CdHg5Te6 [P31m, trigonal] | HSE06 (remark: doubtful: it includes the strain energy of another functional's geometry) | mixing energy relative to HgTe and CdTe in the P63mc structure 3.028 meV atom⁻¹